First-principles data

Sn6AgSr2 [Amm2] was studied in r2SCAN, where its interband ε2 (0.5 eV) equals 58, its interband ε2 (0.75 eV) equals 39, its interband ε2 (1 eV) equals 36, its interband ε2 (1.25 eV) equals 24, its interband ε2 (1.5 eV) equals 18 and its interband ε2 (2 eV) equals 17.
Within r2SCAN, GaMnHf [P63/mmc] is found to have an interband ε2 (0.5 eV) of 28, an interband ε2 (0.75 eV) of 53, an interband ε2 (1 eV) of 37, an interband ε2 (1.25 eV) of 34, an interband ε2 (1.5 eV) of 30 and an interband ε2 (2 eV) of 21.
Within r2SCAN, PrIrIn5 [P4/mmm] is found to have an interband ε2 (0.5 eV) of 35, an interband ε2 (0.75 eV) of 36, an interband ε2 (1 eV) of 31, an interband ε2 (1.25 eV) of 24, an interband ε2 (1.5 eV) of 21 and an interband ε2 (2 eV) of 23.
Within r2SCAN, YScMg2Ag4 [R-3m] is found to have an interband ε2 (0.5 eV) of 93, an interband ε2 (0.75 eV) of 35, an interband ε2 (1 eV) of 17, an interband ε2 (1.25 eV) of 11, an interband ε2 (1.5 eV) of 8.8 and an interband ε2 (2 eV) of 6.9.
Y8CTe3S3 [R-3m] was studied in r2SCAN+rVV10, where its interband ε2 (3 eV) equals 4.6 and its interband ε2 (5 eV) equals 6.1.
Zn3PtRh2 [P4/mmm] was studied in r2SCAN, where its interband ε2 (3 eV) equals 10 and its interband ε2 (5 eV) equals 5.2.
AlRuY [Pnma] was studied in r2SCAN, where its interband ε2 (0.5 eV) equals 50, its interband ε2 (0.75 eV) equals 40, its interband ε2 (1 eV) equals 42, its interband ε2 (1.25 eV) equals 40, its interband ε2 (1.5 eV) equals 34 and its interband ε2 (2 eV) equals 24.
Au3Hf2 [I4/mmm] was studied in r2SCAN, where its interband ε2 (3 eV) equals 11 and its interband ε2 (5 eV) equals 9.8.
Within r2SCAN, Ca2RuGa2 [Immm] is found to have an interband ε2 (3 eV) of 9.7 and an interband ε2 (5 eV) of 4.1.
Ga3PtCa2 [Cm] was studied in r2SCAN, where its interband ε2 (0.5 eV) equals 34, its interband ε2 (0.75 eV) equals 48, its interband ε2 (1 eV) equals 34, its interband ε2 (1.25 eV) equals 32, its interband ε2 (1.5 eV) equals 21 and its interband ε2 (2 eV) equals 19.
C49 titanium digermanide was studied in r2SCAN, where its interband ε2 (0.5 eV) equals 48, its interband ε2 (0.75 eV) equals 36, its interband ε2 (1 eV) equals 28, its interband ε2 (1.25 eV) equals 27, its interband ε2 (1.5 eV) equals 28 and its interband ε2 (2 eV) equals 28.
Ga3Ca2 [Fdd2] was studied in r2SCAN, where its interband ε2 (3 eV) equals 10 and its interband ε2 (5 eV) equals 5.5.
Within r2SCAN, Rh4Mn3Ta [P4/mmm] is found to have an interband ε2 (3 eV) of 21 and an interband ε2 (5 eV) of 11.
Ga2Zn3Mg8 [Cmmm] was studied in r2SCAN, where its interband ε2 (0.5 eV) equals 95, its interband ε2 (0.75 eV) equals 51, its interband ε2 (1 eV) equals 29, its interband ε2 (1.25 eV) equals 24, its interband ε2 (1.5 eV) equals 23 and its interband ε2 (2 eV) equals 28.
SnZrHfC [P63mc] was studied in r2SCAN, where its interband ε2 (0.5 eV) equals 21, its interband ε2 (0.75 eV) equals 26, its interband ε2 (1 eV) equals 23, its interband ε2 (1.25 eV) equals 18, its interband ε2 (1.5 eV) equals 17 and its interband ε2 (2 eV) equals 16.
Within r2SCAN, AlNi7As2 [I4/mmm] is found to have an interband ε2 (0.5 eV) of 50, an interband ε2 (0.75 eV) of 39, an interband ε2 (1 eV) of 58, an interband ε2 (1.25 eV) of 44, an interband ε2 (1.5 eV) of 31 and an interband ε2 (2 eV) of 18.
Ir3CoFe [R3m] was studied in r2SCAN, where its interband ε2 (3 eV) equals 18 and its interband ε2 (5 eV) equals 6.5.
Within r2SCAN, Sn9Y2Sr [P4/mmm] is found to have an interband ε2 (0.5 eV) of 87, an interband ε2 (0.75 eV) of 69, an interband ε2 (1 eV) of 67, an interband ε2 (1.25 eV) of 48, an interband ε2 (1.5 eV) of 37 and an interband ε2 (2 eV) of 21.
nickel monoboride (NiB) [Pnma] was studied in r2SCAN, where its interband ε2 (0.5 eV) equals 51, its interband ε2 (0.75 eV) equals 35, its interband ε2 (1 eV) equals 23, its interband ε2 (1.25 eV) equals 20, its interband ε2 (1.5 eV) equals 17 and its interband ε2 (2 eV) equals 17.
Within r2SCAN, Sc3NbSn2C2 [P3m1] is found to have an interband ε2 (0.5 eV) of 49, an interband ε2 (0.75 eV) of 32, an interband ε2 (1 eV) of 18, an interband ε2 (1.25 eV) of 21, an interband ε2 (1.5 eV) of 20 and an interband ε2 (2 eV) of 20.
Mg2In8Sn [P4/mmm] was studied in r2SCAN, where its interband ε2 (0.5 eV) equals 168, its interband ε2 (0.75 eV) equals 102, its interband ε2 (1 eV) equals 89, its interband ε2 (1.25 eV) equals 57, its interband ε2 (1.5 eV) equals 41 and its interband ε2 (2 eV) equals 19.
Within r2SCAN, AlPd2Sc3 [P4/mmm] is found to have an interband ε2 (3 eV) of 7.4 and an interband ε2 (5 eV) of 12.
W3Mo13 [Amm2] was studied in r2SCAN, where its interband ε2 (0.5 eV) equals 20, its interband ε2 (0.75 eV) equals 21, its interband ε2 (1 eV) equals 21, its interband ε2 (1.25 eV) equals 18, its interband ε2 (1.5 eV) equals 21 and its interband ε2 (2 eV) equals 31.
Within r2SCAN, Sn2AuAg5 [Pbam] is found to have an interband ε2 (0.5 eV) of 86, an interband ε2 (0.75 eV) of 49, an interband ε2 (1 eV) of 25, an interband ε2 (1.25 eV) of 17, an interband ε2 (1.5 eV) of 13 and an interband ε2 (2 eV) of 10.
Within r2SCAN, Sn6Nb6Y [P6/mmm] is found to have an interband ε2 (3 eV) of 15 and an interband ε2 (5 eV) of 14.
Within r2SCAN, AgSrF6 [R-3m] is found to have an interband ε2 (3 eV) of 6.2 and an interband ε2 (5 eV) of 1.7.
SnAg6Mg8 [R-3] was studied in r2SCAN, where its interband ε2 (3 eV) equals 9.1 and its interband ε2 (5 eV) equals 2.4.
Within r2SCAN, Pt9Si2Sb [P4/mmm] is found to have an interband ε2 (0.5 eV) of 34, an interband ε2 (0.75 eV) of 23, an interband ε2 (1 eV) of 19, an interband ε2 (1.25 eV) of 12, an interband ε2 (1.5 eV) of 9.9 and an interband ε2 (2 eV) of 31.
Within r2SCAN, AuZr2ScN [P4/mmm] is found to have an interband ε2 (0.5 eV) of 16, an interband ε2 (0.75 eV) of 15, an interband ε2 (1 eV) of 23, an interband ε2 (1.25 eV) of 21, an interband ε2 (1.5 eV) of 17 and an interband ε2 (2 eV) of 22.
GaZn2CuLa [Imm2] was studied in r2SCAN, where its interband ε2 (3 eV) equals 8.0 and its interband ε2 (5 eV) equals 7.8.
Within r2SCAN, Ti3Zn2Al4 [C2/m] is found to have an interband ε2 (3 eV) of 14 and an interband ε2 (5 eV) of 21.
Cu9LaSr2 [R-3m] was studied in r2SCAN, where its interband ε2 (0.5 eV) equals 97, its interband ε2 (0.75 eV) equals 60, its interband ε2 (1 eV) equals 39, its interband ε2 (1.25 eV) equals 33, its interband ε2 (1.5 eV) equals 20 and its interband ε2 (2 eV) equals 13.